First-principles data

- the reaction SiH3Cl* → SiH2Cl* + H* on Ni/Si-terminated NiSi(111) precovered with 7.8 Ni per nm², 1.16 nm² cell: harmonic transition-state theory on RPBE//rev-vdW-DF2 (remark: an adsorbed state may be short-lived; the saddle is mainly another motion than the bond's breaking) common logarithm of the rate constant of the back reaction in s⁻¹ per site, at 300 °C and unit coverages 4.7